r2SCAN+rVV10//rev-vdW-DF2 gives the fragmentation of surface-bound Co(CO)3 into Co(CO)2 and CO adsorbates on Si-terminated CoSi2(111) after preadsorption of 2.7 × 10¹⁴ Co atoms/cm² (1.12 nm² cell) (remark: the same calculation in rev-vdW-DF2 missed its lab check on clean surfaces' barriers; may include the slab's own magnetism) an activation energy (Ea) relative to the adsorbed reactant state of 0.16 eV.

harmonic transition-state theory on RPBE//rev-vdW-DF2 gives the reaction SiH4* → SiH3* + H* on Si-terminated TaSi2(10-12) precovered with 7.9 Br per nm² (1.53 nm² cell) (remark: the layer has a lower arrangement that the search missed; the surface itself rearranges; the layer rearranges into a higher form than its reference, and a lower one may exist; may include a further rebuilding of the surface; getting through the layer probably has a higher barrier) a log10 of the probability of reaction per impinging gas molecule at 300 °C, provided the layer does not block it of -19.4.

ωB97X-D3(BJ) predicts that the gas-phase protolysis Rh(OH)2Cl + H2O → Rh(OH)3 + HCl has a new Rh–O bond length in the first product of 1.82 angstrom, a Mayer bond order of the first product's new rhodium–oxygen bond of 0.97, a Hirshfeld partial charge on the Rh atom of the first product of 0.51 e, a length of the newly formed H–Cl bond in the second product of 1.28 angstrom and a Mayer bond order (MBO) of the newly formed H–Cl bond in the second product of 0.99.

r2SCAN meta-GGA gives a Zn atom (bonded to 4 O; 2.49 Å from the defect) at interstitial H (charge -1; as a hydroxyl; nearest metals Zn at 2.4 Å, Zn at 2.4 Å, Zn at 2.5 Å, Zn at 2.6 Å and Ga at 2.7 Å) in amorphous Ga-Zn oxide (Ga:Zn = 1:1) (remark: such values missed their lab check; a learned potential made the glass; metals trap two of the electrons; includes a lasting rearrangement of the glass) a QCC C_Q for Zn-67 of 19.6 MHz and an electric field gradient asymmetry parameter of 0.59.

r2SCAN+rVV10 gives a Cl atom (bonded to 3 Co of the surface) of adsorbed atomic Cl on adsorbate-free Co(0001) (coverage 1.19 per nm²) an adsorbate–surface Cl–Co bond length of 2.33 angstrom and a vertical offset Δz from the highest non-H atom of the pre-adsorption surface of 1.9 angstrom.

G0W0@ωB97X-D3(BJ)//ωB97X-D3(BJ) predicts that gaseous Ni(O2CH)2 (name: bis(formato)nickel) (remark: not checked against measurements; a ground state's spin is unsure) has a binding energy of the occupied level numbered 1 from the HOMO, degenerate sets counted once of 11.1 eV, a binding energy of the occupied level numbered 2 from the HOMO, degenerate sets counted once of 11.5 eV, a binding energy of the occupied level numbered 3 from the HOMO, degenerate sets counted once of 11.5 eV, a binding energy of the occupied level numbered 4 from the HOMO, degenerate sets counted once of 11.8 eV, a binding energy of the occupied level numbered 5 from the HOMO, degenerate sets counted once of 11.8 eV and a binding energy of the occupied level numbered 6 from the HOMO, degenerate sets counted once of 12.1 eV.

DFT (PBEsol) gives the band of the scissor of NH2 bonded to Si (the higher in wavenumber of 2 such; one mode per cell) at the reacting site after the step N-H* + N-Hf(NH2)3* → (N)2Hf(NH2)2* + NH3 (earlier: HfCl4 binds at N-H and loses Cl as HCl, then NH3 replaces the grafted group's Cl with NH2, releasing HCl (three times)) on β-Si3N4(0001) with 6.0 NH2 and 6.0 NH per nm² (1.5 nm² cell) (remark: not checked against measurements; the product may have lower forms) an absolute IR intensity A per cell (E-field perpendicular to the surface) of 5.1 km/mol.

r2SCAN meta-GGA gives vanadium (V, which isn't a vacancy) on Si's site next to interstitial F in 4H-SiC [P63mc] (in its lowest form at each charge) (remark: not checked against measurements) an Ω_rel for q = -1 with EF at the valence-band maximum of 12.5 Å3, a charge-state -1 relaxation volume, Fermi level pinned to the conduction band edge of 12.1 Å3, a change in formation energy per unit tensile biaxial strain in the (001) plane for charge state -1 with the Fermi level at the valence band maximum of -297 meV/%, a strain derivative of the defect formation energy for uniaxial stress along [100] (tensile strain positive), charge state -1, EF at the VBM, minimum over defect orientations of -129 meV/% and a maximum strain derivative of the defect formation energy over orientations, uniaxial tension along [100], charge state -1, Fermi level at the VBM of -98 meV/%.

TASK gives a Si dangling bond (backed by three N) with P in place of the Si near the interface of Si3N4 on the polar faces of Al0.25Ga0.75N (1.0 Å into the amorphous Si3N4 from interface 2, the N face, (000-1), of Al0.25Ga0.75N against Si3N4) (remark: one site in one model; a metastable level in HSE06; the defect moves or rebonds away from this site; the same calculation in HSE06 missed its lab check) a +2/+1 CTL relative to the Al0.25Ga0.75N VBM of 1.52 eV.

r2SCAN meta-GGA gives W replacing Pd in Pd2Si [P-62m] (the lowest of the inequivalent sites) a W Bader charge of 0.65 e, a magnetic moment on the W atom of 0 μ_B, a relaxation volume ΔV_rel of 1.5 Å3, a minimum W-Si distance of 2.61 angstrom and a minimum W-Pd distance of 2.81 angstrom.

rev-vdW-DF2 gives dissociation of adsorbed Ni(CO) into adsorbed Ni and adsorbed CO on Si-terminated NiSi2(111) precovered with 10.4 Si atoms/nm² (1.15 nm² cell) (remark: this method missed its lab check on clean surfaces' barriers; the surface itself rearranges) an activation energy (Ea) relative to the adsorbed reactant state of 1.37 eV and a reverse activation barrier from the separately adsorbed products of 0.14 eV.

ωB97M-V/SMD//B3LYP-D4 predicts that the second transition structure along the aqueous reaction pathway for water-induced Si–Ge scission in SiGe modeled as a SiF3-Ge(GeH3)3 cluster (3 further explicit waters, in pure water, associative path; at this point: Si-Ge breaks) has a Si–Ge(leaving group) Wiberg bond index of 0.19, an intrinsic atomic orbital partial charge on the central silicon atom of 2.05 e and an IAO partial charge of the leaving germanium atom of -0.40 e.

ωB97M-V//r2SCAN+rVV10 gives the reaction Ag(py)* + Cl* → Ag vacancy + AgCl(py)(g) (py = pyridine) at a top Ag atom (originally bonded to 4 Cl) on AgCl (100) (1.81 nm² cell) (remark: not checked against measurements; the whole slab distorted, so it may not be the real surface) an etch product desorption energy of 2.68 eV.

DFT (PBEsol) gives Nb at the Σ5 (210)[001] symmetric tilt grain boundary in fcc Ir (one solute atom per 0.83 nm²) (remark: the same calculation in r2SCAN missed its lab check) a solute binding energy at the most stable site relative to a substitutional site in bulk Ir, negative if bound of -0.27 eV.

PW6B95-D3(BJ)//ωB97X-D3(BJ) gives the gas-phase protolysis RhF6 + CH3SH → Rh(CH3S)F5 + HF (remark: the same calculation in ωB97M-V missed its lab check on transition metals' reaction enthalpies; spin-contaminated; a ground state's spin is unsure; a species has a lower, rearranged form) a heat of reaction ΔH at 298 K of -226.8 kJ mol⁻¹.

HSE06 hybrid DFT gives Y replacing La in A-type La2O3 (charge +1, spin 1/2, about C1 symmetry, nucleus: La with 7 O at 2.30 to 2.85 Å, 2.85 Å from the atom with the most spin) (remark: the isotropic part lacks core polarization) an isotropic hyperfine constant a_iso of ¹³⁹La of -21.6 MHz and a ¹³⁹La dipolar hyperfine term A_dip (A∥ = A_iso + 2A_dip) of 8.90 MHz.

HSE06-D3(BJ) on r2SCAN+rVV10 geometries predicts that a bilayer of SnSSe (S-Sn-Se from the bottom) on ZrS2 in AbC BaC stacking (sites lettered from the bottom, anions in capitals, strained to a common lattice) (remark: not checked against measurements; sensitive to the layer spacing, which this method didn't relax) has a stacking energy with respect to AbC AcB of 12.17 meV per unit cell.

r2SCAN+rVV10 gives a single oxygen atom on the (0001) face of rhenium an adatom–Re bond length (shortest) at the lowest-barrier diffusion transition state of 1.94 angstrom, a zTS − z_top(clean) for the lowest-barrier hop of 1.37 angstrom, a Bader charge at the saddle point of the lowest-barrier hop of -1.01 e and an abs(ms) of the adatom from Hirshfeld partitioning, saddle point of the lowest-barrier hop of 0.00 μ_B.

r2SCAN on HSE06 geometries gives a complex of C replacing O and Ti replacing Zr in monoclinic ZrO2 [P2_1/c] (charge -1, spin 1/2, on the O site with 4 Zr at a mean 2.21 Å, about C1 symmetry, nucleus: Ti with 6 O at 1.91 to 2.42 Å and 1 C at 1.99 Å, part of the defect, 1.99 Å from the atom with the most spin) (remark: this charge is never the stable one) an atomic spin population (Voronoi partitioning) of -0.023 electrons.

PBEsol ΔSCF on r2SCAN+rVV10 geometries predicts that an N atom (bonded to 2 C and Si) of intact adsorbed SiMe2(NMe2)2 on hydroxylated anatase TiO2(001) slab with 4.7 terminally bound OH per nm² of surface (coverage 0.78 per nm²) (remark: not checked against measurements; the real surface's full reconstruction is left out; at best metastable, as a reacted form is lower) has a N 1s photoemission peak shift on the binding-energy scale, taking N coordinated to 2 C and one Si in vapor-phase SiMe2(NMe2)2 as zero of 0.21 eV.

LAK on r2SCAN geometries predicts that an O atom (bonded to 2 In and 2 Ga; 3.37 Å from the defect) at interstitial H (charge +1; as a hydroxyl; nearest metals Zn at 2.2 Å, Zn at 2.6 Å, Ga at 2.7 Å, Ga at 2.8 Å and In at 2.9 Å) in amorphous 1:2:1 indium-gallium-zinc oxide (remark: such values missed their lab check; a learned potential made the glass) has a ¹⁷O quadrupole coupling constant (C_Q) of -2.60 MHz.

HSE06 hybrid DFT gives Ga on Hf's site next to Y on Zr's site in HfZrO4 [Pc] (polar orthorhombic phase, Hf and Zr in alternate (001) planes, charge -1, spin 1/2, about C1 symmetry, nucleus: Y with 8 O at 2.13 to 3.05 Å, part of the defect, 2.42 Å from the atom with the most spin) (remark: this charge is never the stable one; the isotropic part lacks core polarization) an A_iso(⁸⁹Y) of 1.47 MHz and an A_dip(⁸⁹Y) (A∥ = A_iso + 2A_dip) of -0.49 MHz.

r2SCAN meta-GGA gives I replacing P in ordered Ga0.25Al0.75P [P-43m] (an ordered alloy) a net atomic charge of I from Bader analysis, defect charge state +2 of -0.75 e and a net atomic charge of I from Bader analysis, defect charge state 0 of -0.83 e.

rev-vdW-DF2 predicts that the reaction 5 Ti(N(CH3)2)4(g) + 3 SiH3N(CH3)2(g) → Ti5Si3(s) + 23 CH3NCH2(g) + 16 H2(g) (remark: this method missed its lab check, putting depositions too far uphill) has a ΔE_rxn (electronic) of 30.74 eV, a free energy change of the reaction at 200 °C, 1 bar of each gas of 6.36 eV, a free energy change of the reaction at 300 °C, 1 bar of each gas of 2.13 eV and a free energy change of the reaction at 400 °C, 1 bar of each gas of -2.14 eV.